| crystal | symmetry | case | theory | remark | result |
|---|---|---|---|---|---|
| HfSiO₄ in non-crystalline form | - | one H2 molecule | rev-vdW-DF2 on r²SCAN+rVV10 geometries | not checked against measurements; a learned potential made the glass; in some cells the top is approximate, as no saddle converged | median permeation activation energy EP (5 cells, maximum along the most favorable pathway through the glass, measured from the free gas) 0.63 eV; migration barrier from the lowest-energy site to the highest saddle point on the most favorable path through the glass, median across 5 simulation cells 0.74 eV |
| am-Ga₂O₃ | - | H atom (of a hydroxyl; nearest O at 0.978 and 1.80 Å; its O has Ga at 1.85 Å (which has 4 O), Ga at 2.10 Å (5 O)) at interstitial H (charge -1; as a hydroxyl; nearest metals Ga at 2.4 Å, Ga at 2.6 Å, Ga at 2.7 Å, Ga at 2.8 Å and Ga at 2.9 Å) | r²SCAN | such values missed their lab check, which had only other elements; a learned potential made the glass; metals trap two of the electrons, and in HSE06 such forms are almost never as stable as charge +1; includes a lasting rearrangement of the glass | NQCC C_Q for ²H 0.246 MHz; η (EFG) 0.05 |
| aluminum | Fm-3m, no. 225 | hop of a single W impurity into an adjacent Al vacancy, 2.83 Å hop along (0, 0.5, 0.5) in fractional coordinates | LAK + a wind-force scattering model | the same calculation in r2SCAN missed its lab check | electromigration wind-force coefficient K, Z*_wind × ρ, with j parallel to the jump vector (negative = force in the direction of electron flow) -1509 μΩ cm |
| bond scission of adsorbed MoOBr that gives MoBr* and O* on molybdenum (321) | - | - | rev-vdW-DF2 | this method puts whole depositions too far uphill | ΔrE for separately adsorbed species -0.14 eV |
| amorphous SiO2 with 4.1 OH per nm² | - | reaction O-H* + Hf(NEtMe)4 → O-Hf(NEtMe)3* + HNEtMe (Hf(NEtMe)4 = tetrakis(ethylmethylamido)hafnium) at a full inhibitor layer of bis(dimethylamino)dimethylsilane (bound by SiMe2(NMe2)2 + H* → SiC4H12N* + C2H7N; 2.1 per nm²), less one molecule per cell,, 1.45 nm² cell, gas at 10 Pa | transition-state theory on rev-vdW-DF2//r²SCAN+rVV10 | not checked against measurements; one patch of a glass that a learned potential made; the reference layer relaxed to a lower form; the slab has a lower form; with estimated vibrations | log10 of the site-normalized net reaction rate in s⁻¹ at 150 °C, with competing channels neglected 1.7; log10 of the site-normalized net reaction rate in s⁻¹ at 250 °C, with competing channels neglected 0.7; log10 of the site-normalized net reaction rate in s⁻¹ at 350 °C, with competing channels neglected 0.1 |
| adsorbate-free Cu(111) | - | Al atom (bonded to 3 F, and to Cu of the surface) of intact adsorbed AlF3, at a coverage of 1.14/nm² | PBEsol ΔSCF on r²SCAN+rVV10 geometries | not checked against measurements | Al 2p3/2 binding energy shift relative to Al bonded to 3 F in gas-phase AlF₃, with the work function of the adsorbate-free surface added -5.13 eV |
| Si dangling bond (backed by two Ge and one Si) with added H near the interface of HfO2/SiO2 on Si0.75Ge0.25(001) strained to Si | - | interface 4: lower (001) face of Si₀.₇₅Ge₀.₂₅ abutting SiO₂, 0.6 Å into Si₀.₇₅Ge₀.₂₅ | HSE06 | one site in one model; a lower structure may be missing; this method missed its lab check | binding energy (positive if bound) relative to interstitial H 6.6 Å into the Si0.75Ge0.25 (Fermi level at the VBM of Si0.75Ge0.25) 2.12 eV; binding energy (positive if bound) relative to interstitial H 6.6 Å into the Si0.75Ge0.25 (Fermi level at mid-gap of Si0.75Ge0.25) 2.58 eV; binding energy (positive if bound) relative to interstitial H 6.6 Å into the Si0.75Ge0.25 (Fermi level at the CBM of Si0.75Ge0.25) 1.79 eV |
| hexagonal La2O3 | P-3m1 | Ni migration by the interstitial mechanism, path: the lowest for long-range travel within one plane, charge 0 | HSE06 | not checked against measurements | lowest principal value of the migration dipole tensor, P_saddle − ⟨P_ground⟩ with the ground state averaged over its orientations (positive when it dilates the lattice) -9.7 eV; second-largest eigenvalue of the migration dipole tensor P_sad − ⟨Pgs⟩, ground state averaged over its orientations, positive sign for dilation -7.7 eV; largest principal value of the saddle-point elastic dipole tensor relative to the orientationally averaged ground-state dipole tensor (positive for lattice expansion) 0.7 eV |